| Compound | Space group | Case | Method | Remark | Result |
|---|---|---|---|---|---|
| Mg3TeSe2 | No. 9 | magnesium self-interstitial | r²SCAN+rVV10 with HSE06 band edges | further charges may be stable | unpaired electrons (charge +2) 0.00; unpaired electrons (charge +1) 1; unpaired electrons (charge 0) 0.00 |
| Tm2ZnS4 | Pnma | (100) surface, ending in Tm over 2 S | r2SCAN | - | surface energy 0.8 J/m² |
| CaAl2Te4 | P4/nbm | Al on Te's site | r²SCAN+rVV10 with HSE06 band edges | - | transition level above valence band (+3/+1) 0.31 eV; transition level below conduction band (+3/+1) 1.66 eV; transition level above valence band (-1/-2) 1.78 eV; transition level below conduction band (-1/-2) 0.20 eV |
| ScAg3Au | I4/m | random alloy | r2SCAN | - | volume 18 Å³ per atom |